DFT results

With rev-vdW-DF2, we obtain for Ti on Mo's site beside an adatom of H in free-standing monolayer 2H-MoS2 (remark: the same atoms are lower as another defect; not checked against measurements) a formation energy when neutral (from hcp Ti, H2 gas and bcc Mo) of 0.12 eV.
Calculations on copper atom replacing tungsten in a free-standing 2H-WSe2 monolayer with HSE (remark: a lower bound, as the guest's own compounds aren't counted; not checked against measurements) yield a neutral defect formation energy (W-rich, Cu from fcc Cu) of 4.93 eV and a neutral defect formation energy (Se-rich, Cu from fcc Cu) of 2.99 eV.
With r2SCAN+rVV10, we obtain for an adatom of Ru on free-standing monolayer 2H-WS2 (remark: not checked against measurements) a ΔH_f for q = 0 with hcp Ru as the reservoir of 4.14 eV.
With r2SCAN+rVV10, we obtain for Ti_P in free-standing monolayer phosphorene (remark: not checked against measurements) a formation energy when neutral (from hcp Ti and black P) of 0.03 eV and a formation energy when neutral (with P from the monolayer itself and the rest from the elements) of 0.12 eV.
With HSE, we obtain for OH_S in free-standing monolayer 1T-PtS2 (remark: a hybrid suits the metal reservoir poorly; not checked against measurements) a formation energy when neutral (from O2 gas, H2 gas and α-S) of -0.35 eV.
Calculations on chromium atom replacing zirconium in a free-standing 1T-ZrS2 monolayer with r2SCAN+rVV10 (remark: depends on the cell's size; a lower bound, as the guest's own compounds aren't counted; not checked against measurements) yield a neutral dopant formation energy in Zr-rich conditions with bcc Cr as the dopant reference of 3.93 eV and a neutral dopant formation energy in S-rich conditions with bcc Cr as the dopant reference of -1.26 eV.
Calculations on gold atom replacing molybdenum in a free-standing 2H-MoTe2 monolayer with r2SCAN+rVV10 (remark: not checked against measurements) yield a neutral defect formation energy E_f with respect to fcc gold and bcc molybdenum of 3.40 eV.
With rev-vdW-DF2, we obtain for an adatom of H on free-standing pentagonal monolayer PdS2 (remark: not checked against measurements) an E_form (neutral, from H2 gas) of 0.95 eV.
With r2SCAN+rVV10, we obtain for titanium atom replacing selenium in a free-standing 1T-PtSe2 monolayer (remark: depends on the cell's size; the same atoms are lower as another defect; not checked against measurements) a formation energy when neutral (from hcp Ti and solid Se) of 0.68 eV.
Calculations on oxygen atom replacing sulfur in a free-standing 1T-SnS2 monolayer with rev-vdW-DF2 (remark: a lower bound, as the guest's own compounds aren't counted; not checked against measurements) yield an E_form of the neutral defect, Sn-rich, O reference: O2 gas of -2.04 eV and an E_form of the neutral defect, S-rich, O reference: O2 gas of -1.48 eV.
Calculations on Re on Hf's site beside a vacancy of S in free-standing monolayer 1T-HfS2 with HSE (remark: a hybrid suits the metal reservoir poorly; a lower bound, as the guest's own compounds aren't counted; not checked against measurements) yield a zero-charge defect formation energy, hafnium-rich growth conditions, bulk hcp Re as reference phase of 4.94 eV and a zero-charge defect formation energy, sulfur-rich growth conditions, bulk hcp Re as reference phase of 2.28 eV.
Calculations on Ge substitutional at the Ga site of freestanding single-layer GaSe with r2SCAN+rVV10 (remark: a lower bound, as the guest's own compounds aren't counted; not checked against measurements) yield a formation energy of the neutral defect under Ga-rich conditions, with μ_Ge referenced to diamond-structure Ge of 1.99 eV and a formation energy of the neutral defect under Se-rich conditions, with μ_Ge referenced to diamond-structure Ge of 0.73 eV.